[r²SCAN] vacant O site near the interface of orthorhombic-phase Hf0.5Zr0.5O2(100) on amorphous SiO2, 1.8 Å into the orthorhombic Hf0.5Zr0.5O2 from interface 1 (remark: one site in one model; shallow levels aren't counted; the defect moves or rebonds away from this site): thermodynamically stable charge state at EF = E_VBM of orthorhombic Hf0.5Zr0.5O2 = 2 e, lowest-energy charge state with the Fermi level at the conduction-band minimum of orthorhombic Hf0.5Zr0.5O2 = -2 e